First-principles data

Crystal & Symmetry & System & Method & Remark & Lattice thermal conductivity at 300 K with defect scattering from force-constant changes only [W/m·K] \\
\hline
ZnInGaO$_4$ & R3m & magnesium substituting for indium, ordered cell, q = +1, no phonon-electron scattering, n$_{def}$ = 1e20 cm⁻³, isotropic average & r2SCAN + T-matrix and Boltzmann transport & this method missed its lab check on dopants that give free carriers; the defect's scattering is probably a little low; the real, disordered material conducts heat much less well & 18.9 \\